Relaxed structures from a DFT study of Ir on Al's site in Al7BN8 (Cm)

They can include metastable forms and reference structures, such as a clean host or a free molecule. Learned potentials proposed many of the starting structures, and made any amorphous part.

A periodic cell (Al41B6IrN48), relaxed in r2SCAN with forces of up to 0.24 eV/Å left:
96
Lattice="9.7657 0 0.0055 4.8829 -9.1373 0.0027 -0.0177 0 -10.5579" pbc="T T T"
Al 4.899 -9.117 -10.548
N 12.9 -6.109 -10.523
N 8.015 -3.042 -10.541
Al 9.892 -3.04 -10.533
Al 2.487 -4.604 -9.651
Al 7.363 -4.563 -9.682
N 5.546 -7.62 -9.6
N 10.245 -7.592 -9.603
Al 12.219 -7.575 -9.626
N 10.364 -4.607 -9.646
N 5.484 -4.546 -9.643
Al 7.381 -1.559 -9.644
Al 2.483 -1.453 -9.636
N 5.495 -1.548 -9.638
N 10.372 -1.486 -9.629
Ir 7.668 -7.566 -9.437
Al 4.945 -4.59 -7.866
Al 9.83 -4.569 -7.866
Al 4.95 -1.523 -7.858
Al 4.968 -7.618 -7.835
Al 9.858 -7.648 -7.759
N 12.79 -7.505 -7.797
N 3.029 -4.71 -7.804
N 7.914 -4.449 -7.814
N 7.922 -1.66 -7.805
Al 9.837 -1.542 -7.848
N 3.036 -1.408 -7.785
N 7.954 -7.846 -7.481
N 5.53 -6.092 -6.986
N 10.589 -6.091 -7.004
B 12.219 -6.089 -6.99
Al 2.495 -3.062 -6.988
N 5.701 -3.055 -7.024
N 10.421 -3.06 -6.997
B 7.333 -3.046 -7.01
N 0.809 -0.023 -6.981
N 5.561 -0.038 -6.968
Al 7.394 -0.026 -6.973
Al 7.361 -6.057 -6.949
B 2.431 -0.041 -6.88
N 12.741 -6.103 -5.398
N 7.858 -3.045 -5.423
Al 4.87 -6.096 -5.273
N 3.13 -3.06 -5.261
Al 5.005 -3.052 -5.266
Al 9.756 -3.055 -5.28
N 2.969 -0.059 -5.321
Al 4.872 -0.025 -5.257
N 8.017 -6.079 -5.244
Al 9.89 -6.092 -5.247
Al 0.115 -0.016 -5.238
N 8.013 -0.01 -5.246
Al 12.253 -7.654 -4.369
N 5.492 -7.595 -4.368
Al 7.372 -7.589 -4.385
N 10.377 -7.648 -4.367
N 5.486 -4.594 -4.367
Al 7.365 -4.581 -4.387
Al 2.497 -4.548 -4.371
N 10.388 -4.547 -4.362
Al 7.377 -1.503 -4.364
Al 2.477 -1.598 -4.34
N 10.364 -1.567 -4.342
N 5.5 -1.517 -4.35
Al 4.946 -7.619 -2.594
Al 9.835 -7.601 -2.592
N 7.922 -7.48 -2.576
N 7.924 -4.648 -2.583
Al 9.841 -4.572 -2.59
Al 4.949 -4.549 -2.589
Al 4.952 -1.539 -2.578
Al 9.831 -1.514 -2.565
N 12.804 -7.742 -2.529
N 3.037 -4.444 -2.523
N 3.033 -1.665 -2.517
N 7.922 -1.388 -2.517
Al 7.365 -9.108 -1.771
N 10.611 -9.133 -1.754
N 5.687 -6.085 -1.781
B 7.337 -6.06 -1.807
N 5.532 -9.126 -1.724
B 12.231 -9.129 -1.74
N 10.443 -6.093 -1.732
Al 12.282 -6.096 -1.701
B 2.455 -3.039 -1.717
N 5.544 -3.044 -1.713
Al 7.387 -3.041 -1.709
N 10.591 -3.044 -1.731
N 7.862 -5.985 -0.358
N 12.749 -9.116 -0.1
N 2.983 -3.037 -0.114
N 3.191 -0.035 -0.112
Al 5.065 -6.098 0.003
Al 9.727 -6.071 -0.044
Al 4.884 -3.048 0.002
Al 5.051 -0.026 -0.016

A periodic cell (Al41B6IrN48, atomic moments summing to 1.6 μB), relaxed in r2SCAN with forces of up to 0.24 eV/Å left:
96
Lattice="9.7657 0 0.0055 4.8829 -9.1373 0.0027 -0.0177 0 -10.5579" pbc="T T T"
Al 4.889 -9.129 -10.552
Al 5.018 -6.078 -10.553
Al 4.865 -3.043 -10.554
N 12.885 -6.111 -10.526
N 8.014 -3.03 -10.534
Al 9.886 -3.041 -10.532
N 5.516 -7.611 -9.628
N 10.235 -7.587 -9.624
Al 12.209 -7.579 -9.632
Al 2.49 -4.609 -9.644
N 10.372 -4.594 -9.633
N 5.478 -4.539 -9.636
Al 7.357 -4.529 -9.645
N 5.51 -1.555 -9.628
Al 7.387 -1.552 -9.634
Al 2.476 -1.51 -9.63
N 10.368 -1.492 -9.626
Ir 7.602 -7.507 -9.549
Al 4.947 -4.59 -7.858
Al 9.829 -4.563 -7.856
Al 4.952 -1.53 -7.855
Al 9.839 -7.65 -7.782
Al 4.968 -7.617 -7.843
N 12.79 -7.507 -7.808
N 3.029 -4.714 -7.797
N 7.916 -4.432 -7.795
N 7.923 -1.658 -7.795
Al 9.834 -1.542 -7.845
N 3.037 -1.427 -7.792
N 7.949 -7.838 -7.53
N 5.533 -6.098 -6.992
Al 7.371 -6.093 -6.988
N 10.585 -6.096 -7.01
B 12.217 -6.09 -6.991
Al 2.498 -3.066 -6.981
N 5.703 -3.056 -7.015
N 10.424 -3.056 -6.991
B 7.338 -3.049 -6.999
N 0.817 -0.021 -6.997
N 5.558 -0.033 -6.977
Al 7.393 -0.02 -6.975
B 2.448 -0.039 -6.92
N 12.744 -6.104 -5.4
N 7.861 -3.042 -5.409
Al 4.878 -6.1 -5.278
N 8.014 -6.085 -5.254
Al 9.886 -6.093 -5.251
N 3.133 -3.061 -5.257
Al 5.008 -3.051 -5.262
Al 9.758 -3.053 -5.277
N 2.976 -0.045 -5.344
Al 4.877 -0.022 -5.263
Al 0.124 -0.011 -5.248
N 8.018 -0.006 -5.248
Al 12.254 -7.654 -4.37
N 5.497 -7.596 -4.361
Al 7.378 -7.587 -4.375
N 10.375 -7.646 -4.362
N 5.488 -4.596 -4.366
Al 7.367 -4.589 -4.394
Al 2.497 -4.549 -4.372
N 10.386 -4.547 -4.363
Al 2.483 -1.588 -4.35
Al 7.379 -1.498 -4.363
N 10.369 -1.561 -4.346
N 5.501 -1.513 -4.349
Al 4.955 -7.621 -2.587
Al 9.836 -7.602 -2.586
N 7.921 -4.655 -2.578
Al 9.84 -4.573 -2.592
Al 4.951 -4.547 -2.589
Al 4.953 -1.539 -2.578
Al 9.836 -1.513 -2.569
N 12.807 -7.744 -2.526
N 7.921 -7.485 -2.54
N 3.04 -4.448 -2.526
N 3.034 -1.67 -2.524
N 7.925 -1.386 -2.515
N 5.694 -6.08 -1.766
B 7.33 -6.042 -1.788
N 5.54 -9.132 -1.717
Al 7.375 -9.136 -1.734
N 10.606 -9.134 -1.747
B 12.23 -9.131 -1.74
N 10.443 -6.09 -1.734
Al 12.281 -6.096 -1.707
B 2.456 -3.05 -1.719
N 5.545 -3.044 -1.711
Al 7.387 -3.039 -1.702
N 10.59 -3.047 -1.731
N 7.887 -5.906 -0.321
N 12.747 -9.115 -0.098
N 2.984 -3.065 -0.118
N 3.194 -0.128 -0.058
Al 9.757 -6.043 -0.04
Al 5.043 -0.043 -0.005

A periodic cell (Al41B6IrN48, charge +2), relaxed in r2SCAN with forces of up to 0.42 eV/Å left:
96
Lattice="9.7657 0 0.0055 4.8829 -9.1373 0.0027 -0.0177 0 -10.5579" pbc="T T T"
N 12.895 -6.102 -10.529
N 8.009 -3.029 -10.538
Al 9.882 -3.039 -10.536
N 5.545 -7.618 -9.641
Ir 7.588 -7.605 -9.641
N 10.277 -7.58 -9.648
Al 12.236 -7.576 -9.64
Al 2.495 -4.605 -9.636
N 10.379 -4.579 -9.625
N 5.476 -4.534 -9.632
Al 7.336 -4.456 -9.609
Al 2.44 -1.551 -9.609
N 5.486 -1.554 -9.625
Al 7.372 -1.548 -9.631
N 10.351 -1.487 -9.621
Al 4.936 -4.574 -7.85
Al 4.968 -7.613 -7.824
N 7.989 -7.622 -7.759
Al 9.917 -7.591 -7.815
N 12.807 -7.507 -7.816
N 3.032 -4.699 -7.794
Al 9.832 -4.547 -7.849
N 7.912 -4.411 -7.796
N 7.898 -1.651 -7.791
Al 9.799 -1.553 -7.844
Al 4.95 -1.509 -7.846
N 3.008 -1.398 -7.771
N 10.42 -9.132 -6.994
N 5.53 -6.087 -6.99
N 10.608 -6.066 -7.004
B 12.226 -6.057 -6.975
Al 2.484 -3.079 -6.959
N 5.69 -3.041 -7.014
B 7.321 -3.025 -6.986
N 10.415 -3.044 -6.984
N 0.82 -0.034 -6.996
Al 7.381 -0.008 -6.975
Al 7.351 -5.994 -6.946
B 2.367 -0.212 -6.877
N 12.739 -6.091 -5.397
N 7.852 -3.041 -5.397
N 2.963 -0.03 -5.411
Al 4.867 -6.092 -5.269
N 8.019 -6.089 -5.253
Al 5.006 -3.049 -5.254
Al 9.75 -3.044 -5.267
Al 4.878 -0.009 -5.279
N 8.005 0.001 -5.252
Al 9.897 -6.082 -5.25
N 3.13 -3.054 -5.246
Al 0.103 -0.006 -5.234
N 5.492 -7.593 -4.361
Al 7.363 -7.584 -4.387
N 10.359 -7.641 -4.365
Al 12.243 -7.646 -4.372
N 5.492 -4.596 -4.358
Al 7.368 -4.59 -4.37
Al 2.486 -4.541 -4.361
N 10.372 -4.539 -4.353
N 5.485 -1.5 -4.36
Al 7.364 -1.49 -4.366
Al 2.481 -1.585 -4.349
N 10.373 -1.55 -4.343
Al 4.94 -7.625 -2.59
Al 9.837 -7.597 -2.59
Al 9.842 -4.573 -2.583
Al 4.945 -4.541 -2.588
Al 4.958 -1.537 -2.587
Al 9.825 -1.516 -2.573
N 12.797 -7.745 -2.527
N 7.908 -7.483 -2.524
N 7.913 -4.697 -2.523
N 3.033 -4.436 -2.514
N 3.038 -1.651 -2.511
N 7.915 -1.389 -2.519
N 10.598 -9.132 -1.76
B 12.225 -9.131 -1.756
N 5.702 -6.085 -1.759
B 7.298 -6.068 -1.821
Al 2.469 -0.006 -1.77
N 5.531 -9.132 -1.712
N 10.436 -6.089 -1.729
Al 12.277 -6.094 -1.711
B 2.446 -3.057 -1.718
N 5.539 -3.041 -1.711
Al 7.375 -3.036 -1.703
N 10.587 -3.043 -1.728
N 7.895 -5.978 -0.184
N 12.732 -9.12 -0.101
N 2.979 -3.047 -0.11
Al 5.024 -6.058 -0.002
Al 9.817 -6.033 -0.025
Al 4.876 -3.04 -0.002
N 3.186 -0.09 -0.017
Al 5.112 -0.035 -0.012
Al 9.757 -0.011 -0.005

A periodic cell (Al41B6IrN48, charge +4), relaxed in r2SCAN with forces of up to 0.43 eV/Å left:
96
Lattice="9.7657 0 0.0055 4.8829 -9.1373 0.0027 -0.0177 0 -10.5579" pbc="T T T"
N 3.119 -0.012 -10.551
Al 9.882 -6.054 -10.543
Al 9.887 -3.051 -10.539
N 8.009 -3.041 -10.547
N 7.97 -6.015 -10.386
N 10.388 -7.594 -9.655
Al 12.295 -7.587 -9.656
N 5.577 -7.61 -9.632
Ir 7.51 -7.605 -9.572
Al 2.525 -4.611 -9.638
N 10.408 -4.572 -9.616
N 5.48 -4.534 -9.645
Al 2.446 -1.568 -9.592
Al 7.357 -1.554 -9.641
N 5.458 -1.548 -9.632
N 10.358 -1.485 -9.622
Al 7.33 -4.408 -9.548
N 8.129 -7.356 -7.889
Al 4.935 -4.579 -7.859
Al 9.778 -1.579 -7.855
Al 4.951 -7.641 -7.777
Al 10.048 -7.567 -7.842
N 12.822 -7.536 -7.824
N 3.044 -4.716 -7.794
Al 9.843 -4.543 -7.847
N 7.926 -4.357 -7.773
N 7.883 -1.653 -7.802
Al 4.947 -1.512 -7.842
N 2.994 -1.422 -7.747
N 10.407 -9.128 -7.003
N 5.541 -6.101 -7.007
N 10.635 -6.044 -6.997
B 12.235 -6.033 -6.957
N 5.686 -3.042 -7.02
B 7.314 -2.994 -6.977
N 10.417 -3.045 -6.98
N 0.838 -0.074 -6.989
Al 7.373 -0.021 -6.98
Al 7.346 -5.905 -6.939
Al 2.479 -3.125 -6.948
B 2.298 -0.436 -6.775
N 12.738 -6.094 -5.402
N 7.847 -3.025 -5.407
N 2.943 -0.082 -5.433
Al 4.858 -6.095 -5.28
N 8.012 -6.094 -5.272
Al 9.891 -6.088 -5.258
Al 4.993 -3.049 -5.263
Al 9.746 -3.048 -5.266
Al 4.869 -0.021 -5.291
N 7.989 -0.008 -5.259
N 3.12 -3.069 -5.24
Al 0.074 -0.027 -5.223
Al 7.342 -7.612 -4.472
Al 12.226 -7.651 -4.39
N 5.48 -7.606 -4.386
N 10.341 -7.65 -4.381
Al 2.47 -4.552 -4.36
N 5.49 -4.599 -4.382
Al 7.36 -4.573 -4.419
N 10.357 -4.548 -4.355
N 5.471 -1.504 -4.367
Al 7.348 -1.491 -4.366
Al 2.47 -1.621 -4.318
N 10.367 -1.558 -4.337
Al 4.907 -7.648 -2.626
Al 9.834 -7.589 -2.61
N 7.881 -7.452 -2.589
N 7.886 -4.744 -2.56
Al 9.838 -4.587 -2.588
Al 4.917 -4.518 -2.625
Al 4.949 -1.538 -2.594
Al 9.815 -1.528 -2.575
N 12.776 -7.757 -2.54
N 3.016 -4.437 -2.514
N 3.029 -1.641 -2.491
N 7.903 -1.396 -2.519
B 7.212 -6.089 -2.197
Al 7.344 -9.119 -1.795
N 10.57 -9.129 -1.771
N 5.728 -6.092 -1.828
B 7.332 -0.005 -1.784
N 5.526 -9.124 -1.717
N 10.416 -6.095 -1.717
Al 12.265 -6.101 -1.721
B 2.43 -3.058 -1.716
Al 7.358 -3.053 -1.708
N 10.571 -3.051 -1.731
N 5.529 -3.048 -1.723
Al 5.05 -6.027 -0.06
N 2.975 -3.037 -0.113
N 7.855 -0.002 -0.119
N 12.953 -6.104 0.005
Al 4.87 -3.036 -0.016
Al 9.729 -0.062 -0.034
Al 5.155 -0.015 -0.011

A periodic cell (Al41B6IrN48, charge +4, atomic moments summing to 1.6 μB), relaxed in r2SCAN with forces of up to 0.20 eV/Å left:
96
Lattice="9.7657 0 0.0055 4.8829 -9.1373 0.0027 -0.0177 0 -10.5579" pbc="T T T"
N 12.934 -6.105 -10.541
Al 9.899 -6.046 -10.538
N 8.016 -3.041 -10.542
Al 9.892 -3.048 -10.535
N 3.142 -0.019 -10.542
N 7.94 -6.01 -10.446
Al 12.293 -7.594 -9.653
N 5.602 -7.622 -9.635
Ir 7.558 -7.567 -9.594
N 10.37 -7.592 -9.644
Al 2.525 -4.607 -9.63
N 10.407 -4.571 -9.606
N 5.495 -4.539 -9.636
Al 2.447 -1.56 -9.591
N 5.471 -1.551 -9.626
Al 7.369 -1.546 -9.64
N 10.36 -1.488 -9.618
Al 7.342 -4.393 -9.53
N 8.067 -7.449 -7.865
Al 4.963 -7.641 -7.78
Al 10.042 -7.575 -7.828
N 12.832 -7.549 -7.829
N 3.045 -4.72 -7.786
Al 4.938 -4.582 -7.85
Al 9.848 -4.537 -7.835
N 7.93 -4.355 -7.759
N 7.892 -1.655 -7.799
Al 9.786 -1.577 -7.849
Al 4.955 -1.52 -7.837
N 3.003 -1.423 -7.744
N 10.411 -9.132 -6.997
N 5.55 -6.105 -7.003
N 10.629 -6.05 -6.993
N 5.693 -3.05 -7.014
B 7.331 -3.009 -6.976
N 10.425 -3.043 -6.972
N 0.842 -0.073 -6.984
Al 7.383 -0.028 -6.976
B 12.235 -6.026 -6.949
Al 7.355 -5.911 -6.936
Al 2.487 -3.119 -6.942
B 2.31 -0.427 -6.773
N 12.74 -6.098 -5.402
N 7.854 -3.031 -5.397
N 2.951 -0.086 -5.422
Al 4.864 -6.099 -5.275
N 8.017 -6.1 -5.269
Al 5 -3.053 -5.257
Al 9.752 -3.05 -5.258
Al 4.876 -0.027 -5.282
N 7.995 -0.013 -5.255
Al 9.895 -6.091 -5.248
N 3.127 -3.071 -5.233
Al 0.082 -0.031 -5.219
Al 7.346 -7.618 -4.461
N 10.346 -7.653 -4.374
Al 12.232 -7.658 -4.384
N 5.484 -7.608 -4.381
Al 2.477 -4.553 -4.355
N 5.494 -4.605 -4.374
Al 7.366 -4.578 -4.412
N 5.477 -1.509 -4.358
Al 7.355 -1.496 -4.359
N 10.365 -4.552 -4.349
Al 2.477 -1.622 -4.312
N 10.373 -1.561 -4.33
Al 4.913 -7.653 -2.62
Al 9.84 -7.597 -2.602
N 7.887 -7.459 -2.579
N 7.892 -4.745 -2.558
Al 9.842 -4.588 -2.584
Al 4.924 -4.524 -2.615
Al 4.958 -1.541 -2.586
Al 9.817 -1.53 -2.57
N 12.782 -7.754 -2.534
N 3.023 -4.442 -2.509
N 3.037 -1.647 -2.483
N 7.907 -1.403 -2.514
B 7.222 -6.093 -2.181
Al 7.345 -9.131 -1.78
N 10.58 -9.132 -1.76
N 5.732 -6.1 -1.815
B 7.343 -0.007 -1.766
N 5.531 -9.131 -1.718
N 10.42 -6.098 -1.71
Al 12.274 -6.103 -1.716
B 2.439 -3.061 -1.71
N 5.535 -3.053 -1.716
Al 7.365 -3.058 -1.704
N 10.579 -3.054 -1.726
N 12.747 -9.134 -0.12
N 2.982 -3.041 -0.103
Al 5.05 -6.031 -0.045
Al 4.878 -3.037 -0.009
Al 9.751 -0.054 -0.028
Al 5.144 -0.022 -0.006

A periodic cell (Al41B6IrN48, charge -2, atomic moments summing to 1.6 μB), relaxed in r2SCAN with forces of up to 0.33 eV/Å left:
96
Lattice="9.7657 0 0.0055 4.8829 -9.1373 0.0027 -0.0177 0 -10.5579" pbc="T T T"
Al 4.87 -3.057 -10.552
Al 9.696 -6.139 -10.548
N 8.006 -3.071 -10.522
Al 9.877 -3.067 -10.526
Al 5.028 -0.006 -10.546
Al 2.479 -4.615 -9.658
N 5.338 -7.65 -9.644
N 10.468 -7.627 -9.645
Al 12.34 -7.593 -9.647
Al 7.383 -4.661 -9.638
N 10.362 -4.618 -9.639
N 5.483 -4.55 -9.646
N 5.499 -1.562 -9.638
Al 7.378 -1.578 -9.648
N 10.383 -1.51 -9.636
Al 2.501 -1.437 -9.644
Ir 7.621 -7.31 -9.347
Al 4.991 -7.617 -7.86
Al 9.83 -7.647 -7.869
Al 4.953 -4.594 -7.874
Al 9.812 -4.573 -7.866
Al 4.954 -1.524 -7.861
Al 9.841 -1.541 -7.858
N 12.811 -7.491 -7.768
N 3.029 -4.717 -7.806
N 7.91 -4.349 -7.754
N 7.929 -1.628 -7.808
N 3.042 -1.443 -7.786
N 7.97 -7.917 -7.448
Al 7.381 -6.078 -7.052
N 5.532 -6.09 -6.986
N 10.584 -6.103 -7.02
B 12.219 -6.117 -7.01
Al 2.497 -3.076 -6.992
N 10.424 -3.061 -6.995
N 5.693 -3.049 -7.018
B 7.35 -3.042 -7.012
N 0.815 -0.034 -6.985
N 5.559 -0.027 -6.987
Al 7.391 -0.002 -6.981
B 2.453 -0.06 -6.888
N 12.743 -6.108 -5.389
N 7.862 -3.029 -5.407
Al 4.874 -6.104 -5.285
N 8.008 -6.085 -5.285
Al 9.88 -6.107 -5.273
N 3.123 -3.07 -5.256
Al 5 -3.052 -5.27
Al 9.756 -3.061 -5.282
N 2.974 -0.081 -5.31
Al 4.872 -0.022 -5.279
Al 0.117 -0.024 -5.249
N 8.011 -0.014 -5.243
N 10.378 -7.652 -4.372
Al 12.255 -7.657 -4.366
N 5.493 -7.604 -4.374
Al 7.378 -7.598 -4.404
Al 2.491 -4.561 -4.372
N 5.483 -4.597 -4.376
Al 7.365 -4.588 -4.424
N 10.383 -4.561 -4.368
Al 7.373 -1.506 -4.359
Al 2.482 -1.603 -4.328
N 10.366 -1.575 -4.343
N 5.494 -1.518 -4.35
Al 4.957 -7.632 -2.592
Al 9.833 -7.613 -2.592
N 7.925 -7.502 -2.594
Al 4.945 -4.56 -2.595
N 7.92 -4.643 -2.63
Al 9.83 -4.597 -2.587
Al 4.95 -1.545 -2.57
Al 9.836 -1.528 -2.565
N 12.81 -7.752 -2.531
N 3.034 -4.453 -2.533
N 3.032 -1.677 -2.511
N 7.924 -1.411 -2.52
N 5.688 -6.09 -1.795
B 7.34 -6.043 -1.821
N 5.724 -0.011 -1.757
Al 7.394 -9.107 -1.705
N 10.433 -6.11 -1.727
Al 12.269 -6.105 -1.702
N 5.544 -3.059 -1.717
Al 7.39 -3.07 -1.694
N 10.586 -3.061 -1.731
B 2.458 -3.042 -1.705
N 0.669 -0.007 -1.738
B 7.349 -0.022 -1.723
N 7.889 -5.904 -0.433
N 2.985 -3.047 -0.116
N 7.886 -0.034 -0.146
Al 5.06 -6.106 0.001
N 12.922 -6.081 0.004
Al 0.027 -0.012 -0.011
N 3.204 -0.024 -0.045

A periodic cell (Al41B6IrN48, charge -4), relaxed in r2SCAN with forces of up to 0.29 eV/Å left:
96
Lattice="9.7657 0 0.0055 4.8829 -9.1373 0.0027 -0.0177 0 -10.5579" pbc="T T T"
Al 9.93 -9.125 -10.513
Al 9.693 -6.189 -10.454
Al 5.073 -6.117 -10.514
Al 4.856 -3.054 -10.54
N 8 -3.076 -10.501
Al 9.866 -3.089 -10.51
N 5.01 -7.705 -9.624
N 10.641 -7.665 -9.649
Al 12.538 -7.606 -9.642
Al 7.388 -4.681 -9.575
Al 2.478 -4.617 -9.647
N 10.379 -4.609 -9.62
N 5.47 -4.529 -9.625
N 5.499 -1.574 -9.624
Al 7.365 -1.582 -9.644
N 10.388 -1.531 -9.631
Al 2.51 -1.443 -9.642
Ir 7.679 -7.111 -9.34
Al 9.755 -7.604 -7.96
Al 4.957 -4.578 -7.854
Al 9.765 -4.592 -7.867
Al 4.938 -1.506 -7.856
Al 9.831 -1.54 -7.855
Al 5.002 -7.605 -7.83
N 3.033 -4.709 -7.792
N 7.922 -1.569 -7.804
N 3.035 -1.478 -7.79
N 12.815 -7.451 -7.683
N 7.89 -4.252 -7.699
N 7.938 -7.933 -7.405
Al 7.395 -6.1 -7.145
N 10.413 -9.134 -6.997
Al 12.241 -9.093 -6.972
N 5.527 -6.07 -6.962
N 10.579 -6.097 -7.009
B 12.204 -6.132 -6.999
Al 2.48 -3.085 -6.99
N 10.406 -3.067 -6.986
N 5.674 -3.018 -6.992
B 7.34 -3.005 -6.982
N 0.797 -0.044 -6.974
B 2.449 -0.039 -6.896
N 7.847 -2.997 -5.381
Al 4.867 -6.097 -5.272
N 7.99 -6.068 -5.298
Al 9.855 -6.107 -5.283
N 12.738 -6.097 -5.341
Al 9.739 -3.066 -5.275
Al 4.975 -3.04 -5.256
N 2.957 -0.093 -5.294
Al 4.848 -0.001 -5.297
N 3.101 -3.073 -5.245
Al 0.098 -0.022 -5.245
N 7.989 -0.006 -5.226
N 5.487 -7.605 -4.368
Al 7.378 -7.591 -4.421
N 10.365 -7.646 -4.364
Al 2.471 -4.561 -4.352
N 5.471 -4.584 -4.361
Al 7.353 -4.58 -4.44
N 10.364 -4.563 -4.352
Al 12.243 -7.646 -4.344
Al 2.467 -1.602 -4.317
N 10.352 -1.576 -4.338
N 5.471 -1.501 -4.345
Al 7.349 -1.494 -4.344
N 7.903 -4.639 -2.651
Al 4.958 -7.636 -2.581
Al 9.826 -7.618 -2.576
N 7.922 -7.516 -2.602
Al 4.934 -4.569 -2.576
Al 9.808 -4.62 -2.56
Al 4.932 -1.546 -2.558
Al 9.828 -1.539 -2.56
N 12.814 -7.752 -2.523
N 3.025 -4.455 -2.527
N 3.019 -1.689 -2.509
N 7.916 -1.438 -2.525
N 5.687 -6.097 -1.78
B 7.341 -6.027 -1.81
N 5.715 -0.025 -1.758
Al 7.408 -9.107 -1.669
N 10.423 -6.124 -1.701
Al 12.254 -6.11 -1.683
N 5.536 -3.062 -1.708
Al 7.386 -3.093 -1.674
N 10.57 -3.07 -1.722
B 2.451 -3.049 -1.692
B 7.339 -0.062 -1.701
N 0.675 -0.018 -1.734
N 7.907 -5.842 -0.471
N 7.883 -0.108 -0.203
N 2.977 -3.055 -0.122
N 12.937 -6.032 -0.014
N 3.233 -0.073 -0.03
Al 9.765 -0.065 -0.015

A periodic cell (Al41B6IrN48, charge -1, atomic moments summing to 0.7 μB), relaxed in r2SCAN with forces of up to 0.16 eV/Å left:
96
Lattice="9.7657 0 0.0055 4.8829 -9.1373 0.0027 -0.0177 0 -10.5579" pbc="T T T"
Al 4.867 -3.046 -10.553
Al 4.921 -9.107 -10.538
N 12.895 -6.11 -10.533
N 8.009 -3.042 -10.533
Al 9.881 -3.044 -10.529
Al 2.488 -4.612 -9.653
Al 7.377 -4.599 -9.666
N 5.546 -7.597 -9.62
N 10.249 -7.583 -9.617
Al 12.219 -7.575 -9.629
N 10.369 -4.603 -9.643
N 5.486 -4.541 -9.647
N 5.511 -1.552 -9.634
Al 7.389 -1.556 -9.645
Al 2.49 -1.464 -9.628
N 10.375 -1.493 -9.63
Ir 7.672 -7.405 -9.471
Al 4.992 -7.626 -7.857
Al 4.957 -4.605 -7.871
Al 9.819 -4.583 -7.867
Al 9.843 -1.554 -7.852
Al 4.956 -1.539 -7.86
Al 9.816 -7.672 -7.777
N 12.802 -7.515 -7.801
N 3.032 -4.731 -7.802
N 7.911 -4.405 -7.783
N 7.931 -1.655 -7.807
N 3.047 -1.459 -7.785
N 7.952 -7.92 -7.476
N 5.54 -6.106 -6.992
Al 7.386 -6.127 -7.034
N 10.585 -6.112 -7.013
B 12.22 -6.108 -7.001
Al 2.497 -3.085 -6.986
N 5.698 -3.066 -7.021
B 7.345 -3.063 -7.015
N 10.423 -3.075 -6.997
N 0.811 -0.041 -6.988
N 5.566 -0.05 -6.973
Al 7.397 -0.029 -6.979
B 2.46 -0.058 -6.897
N 12.748 -6.114 -5.399
N 7.863 -3.041 -5.417
Al 4.882 -6.108 -5.285
N 8.008 -6.09 -5.277
Al 9.879 -6.105 -5.261
N 3.129 -3.075 -5.256
Al 5.004 -3.055 -5.269
Al 9.758 -3.067 -5.282
N 2.971 -0.086 -5.311
Al 4.869 -0.036 -5.264
Al 0.123 -0.028 -5.247
N 8.017 -0.016 -5.247
N 10.378 -7.657 -4.372
Al 12.255 -7.661 -4.37
N 5.497 -7.607 -4.374
Al 7.382 -7.602 -4.398
Al 2.498 -4.564 -4.371
N 5.485 -4.6 -4.378
Al 7.365 -4.591 -4.422
N 10.391 -4.561 -4.37
Al 7.379 -1.506 -4.361
Al 2.477 -1.61 -4.329
N 10.361 -1.58 -4.34
N 5.501 -1.523 -4.345
Al 4.959 -7.625 -2.597
Al 9.835 -7.607 -2.594
N 7.926 -7.488 -2.582
Al 4.95 -4.55 -2.598
N 7.921 -4.634 -2.628
Al 9.836 -4.578 -2.598
Al 4.949 -1.54 -2.57
Al 9.836 -1.514 -2.561
N 12.811 -7.747 -2.53
N 3.042 -4.452 -2.528
N 3.03 -1.675 -2.512
N 7.924 -1.389 -2.512
N 5.683 -6.081 -1.79
B 7.343 -6.032 -1.821
N 5.542 -9.129 -1.72
Al 7.383 -9.108 -1.719
N 10.608 -9.134 -1.742
B 12.233 -9.134 -1.733
N 10.446 -6.097 -1.743
Al 12.282 -6.099 -1.707
Al 7.389 -3.051 -1.705
N 10.586 -3.051 -1.729
B 2.457 -3.04 -1.71
N 5.545 -3.049 -1.713
N 7.881 -5.901 -0.422
N 12.763 -9.113 -0.101
Al 9.718 -6.055 -0.053
N 2.981 -3.057 -0.115
N 3.188 -0.093 -0.063
Al 5.062 -6.092 0.002
Al 5.014 -0.03 0.002
